Simulation summary

C4 Ca1 W4 (100) (space group I4/m, no. 87); DFT-PBEsol; work function 3.4 eV